Computed values

PdZnAl (F-43m); DFT-PBE; density of states within about 0.2 eV of the Fermi level: 0.404 states/eV per atom; mean Fermi velocity: 10.33 10⁵ m/s; shear modulus (Hill average): 2.79 GPa; Young's modulus (Hill average): 8.29 GPa; elastic constant C11: 103.8 GPa; elastic constant C12: 96.08 GPa
InGaAsSb (R3m), on the lattice of InAlAsSb; vdW-DF-C09; density of states within about 0.2 eV of the Fermi level: 0.104 states/eV per atom
WMo2 (P-3m1); DFT (LDA); density of states within about 0.2 eV of the Fermi level: 0.541 states/eV per atom; mean Fermi velocity: 7.797 10⁵ m/s
trigonal ZrVS4 (P-3m1, #164), (0001) plane strained biaxially by +0.5%; PBE+D3(BJ) (remark: doubtful); density of states within about 0.2 eV of the Fermi level: 0.297 states/eV per atom; spin polarisation near the Fermi level: 81.66 %
monoclinic Hf2Nb2CN3 (Pm, #6), (001) plane strained biaxially by +1.5%; DFT-PBEsol; density of states within about 0.2 eV of the Fermi level: 0.319 states/eV per atom; energy relative to the unstrained cell: 7.949 meV/atom; mean in-plane stress, positive in tension: 7.680 GPa
orthorhombic LaAu (Cmcm, #63); DFT-PBEsol; density of states within about 0.2 eV of the Fermi level: 0.725 states/eV per atom; mean Fermi velocity: 4.409 10⁵ m/s
Pt3Cu (Pmmm), at 2.5 GPa; LAK; density of states within about 0.2 eV of the Fermi level: 1.254 states/eV per atom
epsilon-TaN (P-62m, #189); revPBE; density of states within about 0.2 eV of the Fermi level: 0.093 states/eV per atom
cubic LiIrAl2 (Fm-3m, #225), in the LiIrGa2 lattice; r2SCAN+SOC; density of states within about 0.2 eV of the Fermi level: 0.378 states/eV per atom; mean Fermi velocity: 7.475 10⁵ m/s
K2TiMoO6 (P4/mmm), at 15 GPa; DFT-PBEsol; density of states within about 0.2 eV of the Fermi level: 0.087 states/eV per atom
orthorhombic Al2NAs (Pmn2_1, #31), ε_[100] = -1%, uniaxial; DFT (LDA); density of states within about 0.2 eV of the Fermi level: 0.094 states/eV per atom; energy relative to the unstrained cell: 0.793 meV/atom; uniaxial stress, positive in tension: -1.441 GPa
tetragonal GaSb (P4/mmm, #123), at a pressure of 3 GPa; DFT-PBE; density of states within about 0.2 eV of the Fermi level: 0.463 states/eV per atom
WNbTe4, two-dimensional crystal; DFT-PBE; density of states within about 0.2 eV of the Fermi level: 0.652 states/eV per atom
orthorhombic HfZrMo2N4 (Pmm2, #25), (001) plane strained biaxially by +2%; DFT-r2SCAN; density of states within about 0.2 eV of the Fermi level: 0.245 states/eV per atom; energy relative to the unstrained cell: 16.01 meV/atom; mean in-plane stress, positive in tension: 11.59 GPa
TaNi3 (Fm-3m); DFT-PBE; density of states within about 0.2 eV of the Fermi level: 1.109 states/eV per atom; mean Fermi velocity: 2.602 10⁵ m/s
hexagonal LiCd3 (P6_3/mmc, #194); revPBE (remark: doubtful); density of states within about 0.2 eV of the Fermi level: 0.293 states/eV per atom